argutite (GeO2), substitutional cadmium on the germanium site (Cd_Ge), charge 0, spin 1, about D2h symmetry, nucleus: Ge with 6 O at 1.87 to 1.89 Å, 3.46 Å from the atom with the most spin, mean of 4 alike | r2SCAN on HSE06 geometries (remark: the isotropic part lacks core polarization) | ⁷³Ge isotropic HF parameter a 2.49 MHz | ⁷³Ge axial hyperfine parameter b (defined by A∥ = a + 2b) -0.06 MHz
diamond-cubic Ge, substitutional cobalt (Co_Ge), at the measured lattice, charge -1, spin 1, about C3v symmetry, nucleus: Ge with 1 Co at 2.39 Å and 3 Ge at 2.44 to 2.46 Å, 2.39 Å from the atom with the most spin | hybrid DFT (HSE06) (remark: sensitive to the k-mesh; rough, as it's sensitive to the k-mesh; the isotropic part lacks core polarization) | ⁷³Ge isotropic HF parameter a 9.93 MHz | ⁷³Ge axial hyperfine parameter b (defined by A∥ = a + 2b) 4.72 MHz